First-principles data

formula & space group & case & method & remark & result \\
\hline
B-Nb$_{2}$O$_{5}$ & - & Cr interstitial ($\mathrm{Cr_{i}}$) & HSE06 & a lower state may be missing; a further charge may be stable; this method missed its lab check & max. stable charge state q 6 e; q$_{min}$ (lowest stable charge state) 0.00 e \\
alpha-quartz SiO$_{2}$ & P3$_{2}$21 & S-for-O substitution paired with a C-for-Si substitution (SO–CSi), charge -1, spin 1/2, about C1 symmetry, nucleus: O with 1 C at 1.33 Å and 1 Si at 1.60 Å, 1.33 Å from the atom with the most spin & HSE06 & a lower, rearranged state exists & integrated p spin density inside the atomic PAW sphere 0.052 electrons \\
wurtzite AlN & - & Zn-for-Al substitution paired with an O-for-N substitution (ZnAl–ON), charge +1, spin 1/2, about Cs symmetry, nucleus: N with 4 Al at 1.88 to 1.90 Å, 2.96 Å from the atom with the most spin & HSE06 & - & integrated p spin density inside the atomic PAW sphere 0.035 electrons \\
hydroxylated (0001) surface of wurtzite ZnO with 5.6 bridging OH groups per nm² & - & In atom (in C2H6InO; bonded to O and C, and to 2 O of the surface) of the adsorbed product of the step O-InEt2* + H2O → O-InEt(OH)* + C2H6 (earlier: InEt3 binds at O-H and loses Et as C2H6), coverage 0.92 per nm² & r2SCAN ΔSCF on r2SCAN+rVV10 geometries & not checked against measurements; the slab has an unscreened polarization field; the product may have lower forms & core-level In 3d5/2 binding-energy shift (relative to In bonded to 3 C in gaseous InEt3) -2.38 eV; initial-state part of the In 3d5/2 shift (relative to In bonded to 3 C in gaseous InEt3) -1.38 eV; final-state (screening) part of the In 3d5/2 shift (relative to In bonded to 3 C in gaseous InEt3) -1.00 eV \\
reaction Rh(acac)(CO)2* → Rh(acac)(CO)* + CO* on Rh(211) precovered with 7.3 CO per nm² & - & 1.78 nm² cell, acac: acetylacetonate & rev-vdW-DF2 & - & TS Rh···C distance (bond cleavage) 2.63 angstrom; imaginary frequency of the transition state (magnitude, rigid slab) 79 cm⁻¹; q$_{ads}$(TS), net Bader charge -0.07 e; zero-point vibrational energy correction to the forward reaction barrier -0.01 eV \\
amorphous In-Ga oxide (In:Ga = 3:1) & - & O atom (bonded to 2 In and 1 Ga; 3.16 Å from the defect) at interstitial H (charge -1; as H on metal; nearest metals Ga at 1.6 Å, In at 2.4 Å, In at 3.1 Å, In at 3.3 Å and Ga at 3.6 Å) & HSE06 on r2SCAN geometries & such values missed their lab check; a learned potential made the glass; usually not the lowest form at this charge; includes a lasting rearrangement of the glass & ¹⁷O QCC (C_Q) 6.19 MHz \\
amorphous SiOCN with 11% H (modelled as Si40O40N18C10H14) & - & reaction Si-N + CH3OH → Si-OCH3 + H-N of one molecule with one Si-N bond, at one 1.74 Å bond picked as typical, with the attacked Si bonded to 2 O and 2 N, and the leaving N to 3 Si at angles of 107° and 124° to the bond & transition-state theory on r2SCAN+rVV10 & not checked against measurements; the glass is a bond-switching model; may be several orders of magnitude too high; no tunnelling or back reaction & log10(k/s⁻¹) at 25 °C, with the molecule already next to the bond -30.7; reaction rate per bond at 25 °C in equilibrium with a gas reservoir at 1 bar (log10 of the value in s⁻¹) -30.7 \\
gas-phase dissociative electron attachment e⁻ + MnCp(CO)(OH2) → Mn(CO)(OH2)⁻ (as loosely held pieces) + Cp & - & - & r2SCAN-D4//ωB97X-D3(BJ) & not checked against measurements; a ground state's spin is unsure & thermochemical threshold E$_{th}$(0 K) 2.82 eV \\
elementary step (CH$_{3}$)$_{3}$CNH$_{2}$* → CH$_{3}$C(CH$_{2}$)(CH$_{3}$)NH$_{2}$* + H* on (CH$_{3}$)$_{3}$CN-covered Mo(110) with 2.9 preadsorbed (CH$_{3}$)$_{3}$CN per nm² & - & 1.75 nm² cell & optB88-vdW//rev-vdW-DF2 & the same calculation in rev-vdW-DF2 missed its lab check on clean surfaces' barriers; the clean surface's cell may differ in width & change in apparent activation energy relative to the clean surface, both measured from the gas phase 1.01 eV \\
p(2×2)-O/Ir(111) (0.25 ML, fcc hollow) & - & Al atom (bonded to 3 H and N) of intact adsorbed AlH3(NMe3), coverage 0.98 per nm² & RPBE ΔSCF on r2SCAN+rVV10 geometries & not checked against measurements; at best metastable, as a reacted form is lower & core-level Al 2p3/2 binding-energy shift (relative to Al bonded to 3 H and N in gaseous AlH3(NMe3), after adding the adsorbate-free surface's work function) -0.86 eV \\
periclase (MgO) & - & Li-for-Mg substitution paired with a B-for-Mg substitution (LiMg–BMg), charge -1, spin 1/2, about Cs symmetry, nucleus: O with 5 Mg at 1.96 to 2.05 Å, 2.75 Å from the atom with the most spin & DD-PBE0 on HSE06 geometries & - & isotropic part of the ¹⁷O hyperfine tensor -44.7 MHz; ¹⁷O anisotropic hfi parameter (A∥ − a)/2 -4.86 MHz; ¹⁷O quadrupolar coupling constant C$_{Q}$ 1.63 MHz; net spin within the atom's Voronoi cell 0.043 electrons \\
the reaction Ti(CH3)2Cp2* + H* → Ti(CH3)Cp2* + CH4* on Si-terminated C49-TiSi2(021) (axes a < c < b) & - & - & RPBE//rev-vdW-DF2 & the saddle is only one stage's, and another may be higher; the barrier may be far too high, as the path may not begin at the reactant's lowest pose; DFT didn't follow the whole path & barrier height from the separately adsorbed reactants 0.93 eV \\
HCN–H bond-breaking step CHNH* → HCN* + H* on Al-terminated D023-ZrAl$_{3}$(110) & - & - & rev-vdW-DF2 & not checked against measurements & energy of reaction with all species adsorbed separately 0.13 eV \\
amorphous In-Ga-Zn-O (In:Ga:Zn = 2:3:1) & - & Ga atom (bonded to 4 O at 1.81 to 1.89 Å) (the highest in coupling of 3 such), defect-free, quenched sample 4 & r2SCAN with semicore states & such values missed their lab check; a learned potential made the glass & ⁷¹Ga NMR quadrupolar coupling parameter C_Q -14.3 MHz \\
hydroxylated hexagonal La2O3(0001), with 10.0 OH per nm² & - & Cl atom (in AlCl2; bonded to Al; accepting an H bond from O; one of 2 alike) of the adsorbed product of the step O-H* + AlCl3 → O-AlCl2* + HCl, coverage 0.83 per nm² & r2SCAN ΔSCF on r2SCAN+rVV10 geometries & its lab check passed, but had no case like this; one of several forms of this termination; the surface is metastable, as it has a lower form; the product may have lower forms; a little less sure, as it converged slowly & Cl 2p3/2 core ionization energy (relative to the vacuum level of the surface with no adsorbate, calibrated using one experimental peak) 203.02 eV \\
amorphous In-Ga-Zn-O (In:Ga:Zn = 5:1:6) & - & O atom (bonded to 1 In and 3 Zn; 2.51 Å from the defect) at an O vacancy with one H 2.5 Å away (charge -1; as H on metal; the missing O was bonded to 2 In and 2 Zn; the metals nearest to the vacant site are In at 1.6 Å, In at 1.9 Å, In at 2.5 Å, Zn at 2.5 Å and Zn at 2.8 Å) & r²SCAN & not checked against measurements; a learned potential made the glass; it may ionize in a larger cell; metals trap two of the electrons, and in HSE06 such forms are almost never as stable as charge +1; includes a lasting rearrangement of the glass; without the cell's charged background, about 0.2 eV higher per unit of positive charge; with the core hole its sign may differ & initial-state O 1s core-level shift (CLS) from the mean O binding energy in the defect-free film -0.29 eV; initial-state O 1s core-level binding energy shift relative to the same atom in the defect-free structure -0.02 eV \\